DFT results

Calculations on the (20-1) surface of Hf3CuSi3 [C2/m] with DFT (r2SCAN) yield an electron work function of 4.50 eV.
With DFT (r2SCAN), we obtain for the (110) facet of titanium diantimonide [No. 140] an electron work function of 4.97 eV.